r²SCAN run on CoFe6Ge [R-3m], Cr_Fe (next to 3 Co, 10 Fe and 1 Ge), sublattice concentration 1/24 finished: a-axis length = 4.060 angstrom, cell length c = 19.95 angstrom, doped-site bond distance d_avg, averaged over the 14 nearest neighbours = 2.657 angstrom, per-atom volume change ΔV/V0 = 0.266 %
GGA-PBEsol run on PtSn2HfSe8, two-dimensional crystal finished: ionization energy = 5.58 eV